Relaxed structures from a DFT study of one impact of a neutral 25 eV Ar atom on initially bare W(110), after adding 14.2 F per nm²; incident along the normal, aimed at a point 0.1 Å from the middle of the widest gap between the top atoms, on a line that passes 1.92 Å from F 1.6 Å above the top and 1.74 Å from F 1.2 Å above the top

They can include metastable forms, forms that only their symmetry keeps from distorting, and reference structures, such as a clean host or a free molecule. Many lattices were held, and may come from another functional. Learned potentials proposed many of the starting structures, and made any amorphous part.

A slab after an impact (26 F and 130 W atoms), relaxed in r2SCAN with the first 26 atoms held:
156
Lattice="-2.8595 13.4799 0 -11.9147 -8.0879 0 0 0 24.6" pbc="T T F"
W -10.008 -4.718 2
W -12.391 -3.37 2
W -7.149 -3.37 2
W -9.532 -2.022 2
W -4.289 -2.022 2
W -11.915 -0.674 2
W -6.672 -0.674 2
W -1.43 -0.674 2
W -9.055 0.674 2
W -3.813 0.674 2
W -11.438 2.022 2
W -6.196 2.022 2
W -0.953 2.022 2
W -13.821 3.37 2
W -8.578 3.37 2
W -3.336 3.37 2
W -10.962 4.718 2
W -5.719 4.718 2
W -13.344 6.066 2
W -8.102 6.066 2
W -2.86 6.066 2
W -10.485 7.414 2
W -5.243 7.414 2
W -7.625 8.762 2
W -2.383 8.762 2
W -4.766 10.11 2
W -8.581 -4.044 4.15
W -10.964 -2.698 4.149
W -8.102 -1.344 4.146
W -2.859 -1.344 4.14
W -12.868 1.349 4.146
W -2.384 1.354 4.144
W -12.39 4.045 4.145
W -7.148 4.044 4.148
W -1.909 4.047 4.149
W -11.912 6.742 4.145
W -6.672 6.739 4.148
W -1.429 6.739 4.148
W -9.055 8.086 4.15
W -6.196 9.436 4.139
W -3.334 10.778 4.145
W -11.44 -5.394 4.153
W -5.722 -2.699 4.152
W -10.486 -0.003 4.155
W -5.243 -0.001 4.151
W -7.626 1.352 4.152
W -10.009 2.691 4.154
W -4.768 2.694 4.154
W -14.768 5.393 4.151
W -9.534 5.388 4.155
W -4.291 5.388 4.155
W -3.813 8.079 4.153
W -10 -4.721 6.39
W -12.395 -3.366 6.395
W -7.155 -3.362 6.39
W -9.524 -2.028 6.403
W -4.291 -2.032 6.386
W -11.92 -0.669 6.388
W -6.68 -0.669 6.395
W -1.431 -0.669 6.361
W -9.046 0.664 6.405
W -3.808 0.664 6.394
W -11.441 2.028 6.393
W -6.198 2.026 6.394
W -0.957 2.033 6.387
W -13.807 3.361 6.395
W -8.568 3.362 6.407
W -3.328 3.364 6.401
W -10.962 4.725 6.389
W -5.72 4.719 6.398
W -13.33 6.062 6.396
W -8.094 6.056 6.398
W -2.85 6.056 6.411
W -10.493 7.419 6.397
W -5.245 7.418 6.386
W -7.624 8.749 6.395
W -2.373 8.749 6.394
W -4.771 10.11 6.369
W -11.913 -8.072 8.583
W -11.461 -5.4 8.612
W -10.979 -2.69 8.591
W -5.744 -2.693 8.613
W -2.852 -1.376 8.609
W -10.499 0.003 8.605
W -5.256 0.002 8.609
W -2.381 1.342 8.633
W -10.022 2.691 8.609
W -4.778 2.685 8.629
W -9.557 5.388 8.609
W -4.315 5.382 8.617
W -9.069 8.091 8.594
W -3.844 8.082 8.609
W -3.343 10.762 8.564
W -8.569 -4.073 8.668
W -13.337 -1.373 8.679
W -8.095 -1.371 8.68
W -12.857 1.305 8.672
W -7.609 1.321 8.687
W -12.384 4.016 8.677
W -7.138 4.008 8.677
W -1.895 4.014 8.696
W -11.896 6.718 8.682
W -6.663 6.705 8.669
W -6.184 9.416 8.654
W -10.033 -4.685 10.729
W -4.257 -1.94 10.709
W -1.39 -0.777 10.664
W -13.881 3.344 10.696
W -8.606 3.395 10.739
W -8.123 6.093 10.729
W -7.669 8.78 10.706
W -2.433 8.775 10.743
W -9.586 -1.981 10.752
W -9.1 0.699 10.759
W -3.785 0.662 10.788
W -3.373 3.367 10.767
W -13.492 6.061 10.799
W -2.917 6.098 10.752
W -7.024 -3.473 10.936
W -12.243 -3.442 10.924
W -6.555 -0.756 10.926
W -11.312 1.918 10.949
W -0.856 1.981 10.948
W -10.834 4.638 10.937
W -10.344 7.33 10.942
W -4.667 10.033 10.949
W -11.787 -0.764 10.951
W -6.05 1.915 10.955
W -5.624 4.606 10.952
W -5.131 7.329 10.956
F -9.471 -6.084 12.138
F -12.844 4.625 12.133
F -6.676 10.08 12.134
F -9.204 -3.386 12.249
F -13.463 1.994 12.222
F -7.727 4.698 12.233
F -7.198 7.408 12.204
F -8.716 -0.712 12.254
F -8.291 1.999 12.261
F -2.813 1.976 12.268
F -2.71 4.719 12.285
F -2.094 7.392 12.262
F -3.859 -0.653 12.415
F -11.877 -7.101 12.536
F -7.186 -4.859 12.537
F -12.582 -4.734 12.509
F -12.029 -2.165 12.527
F -6.721 -2.178 12.507
F -11.527 0.51 12.54
F -6.306 0.523 12.524
F -10.962 3.189 12.525
F -5.782 3.196 12.542
F -10.477 5.893 12.53
F -5.28 5.888 12.529
F -4.756 8.612 12.54
F -4.353 11.453 12.466
